First-principles data

[RPA@PBEsol] Al₄Ni₂CoMn (P4/mmm) (remark: doubtful: it includes the strain energy of another functional's geometry): formation energy = -0.45 eV/atom
[PET-OMat-S (machine-learned potential)] HfCu (Pm-3m): formation energy = -0.10 eV/atom
[WC] RbZn2Br5 (C2): formation energy = -1.30 eV/atom
[PBEsol] Ni₅Ru₃ (Cmmm): formation energy = 0.14 eV/atom
[PBEsol] Ba2InAl (R3m): formation energy = -0.26 eV/atom
[HSE06] CdSnPbSe₃ (Imm2) (remark: doubtful: it includes the strain energy of another functional's geometry): formation energy = -0.52 eV/atom
[PET-OMat-S (machine-learned potential)] Bi₃FeRh₄La₂ (P-4m2) (remark: not the ground state): formation energy = -0.41 eV/atom
[HSE06] Ca₆SbP₅ (P31m): formation energy = -1.11 eV/atom